[r²SCAN+rVV10] NaLaNb4O12 (No. 139), (310) facet: surface energy = 1.24 J/m²
[PBEsol, quasi-harmonic to first order] antiperovskite La3PbC: mean linear thermal expansion at 300 K by PBEsol = 6.0 10⁻⁶/K, mean linear thermal expansion from 300 to 1000 K by PBEsol = 6.2 10⁻⁶/K, mean Grüneisen parameter at 300 K by PBEsol = 0.78, thermal pressure coefficient at 300 K by PBEsol = 1.15 MPa/K
[G0W0 from r²SCAN] Ba3Ga3As (No. 44), start: r²SCAN: lifetime of electrons at 2 eV by G0W0 = 3.4 fs, inelastic mean free path of electrons at 2 eV by G0W0 = 1.2 nm, lifetime of holes at 2 eV by G0W0 = 3.6 fs, inelastic mean free path of holes at 2 eV by G0W0 = 0.9 nm, inelastic mean free path of electrons at 5 eV by G0W0 = 0.6 nm
[DFT (r2SCAN)] BaPd2Sb2 (No. 129), (201) facet: surface energy = 0.71 J/m²
[strained cells' stresses (r²SCAN)] CuCdAlTe3 (No. 20), temperature: 600, bands: hse06, carriers: electrons, doping: 19: longitudinal modulus, as AMSET was given it = 78 GPa
[r²SCAN's bands fitted to HSE06's (with spin-orbit coupling)] layered hexagonal MgMoN2: band gap of the bands used, in HSE06 with spin-orbit coupling = 1.24 eV
[DFT (r2SCAN)] C15 HfFe2 (Fd-3m): shear modulus = 97 GPa, Young's modulus = 241 GPa
[DFT (r2SCAN)] La6Fe11Al3 (No. 108): bulk modulus = 60 GPa
[hybrid DFT (HSE06)] Bi2GeO5 (Cmc21): calculated least direct gap = 3.86 eV, calculated band gap with spin-orbit coupling = 3.48 eV [experiment: Bi2GeO5 (orthorhombic, Cmc21): optical gap = 3.35 eV (powder, nanostructure, from absorption edge near 370 nm, nanosheet microflowers, UV-vis diffuse reflectance)]
[DFT (r2SCAN)] Ta2Co6B (No. 225), (111) facet: surface energy = 2.61 J/m²
[ensemble Monte Carlo (on r²SCAN's valleys corrected by HSE06)] AgZnGaTe3 (C2221), bands: hse06, direction: fastest, kelvin: 300, field: 20, length: 50: mean velocity of electrons over their first 50 nm at 20 kV/cm = 1.66 10⁷ cm/s, electron mobility along the field by Monte Carlo = 2100 cm²/(V s)
[Boltzmann equation in r²SCAN, with Ag's mass set to 35] Ag2InGaTe4 (I-4), temperature: 300, mass of: Ag, mass: 35.0: mean lattice thermal conductivity at 300 K by the Boltzmann equation in r2SCAN, with one element's mass changed = 2.90 W/(m K), lattice thermal conductivity in its best direction at 300 K by the Boltzmann equation in r2SCAN, with one element's mass changed = 2.98 W/(m K), lattice thermal conductivity in its worst direction at 300 K by the Boltzmann equation in r2SCAN, with one element's mass changed = 2.74 W/(m K), ratio of the best direction's lattice thermal conductivity to the worst's at 300 K by the Boltzmann equation in r2SCAN, with one element's mass changed = 1.09, mean lattice thermal conductivity with one isotope of each element at 300 K by the Boltzmann equation in r2SCAN, with one element's mass changed = 2.92 W/(m K), mean width of the phonons, as a share of their frequency, at 300 K by the Boltzmann equation in r2SCAN, with one element's mass changed = 2.42 %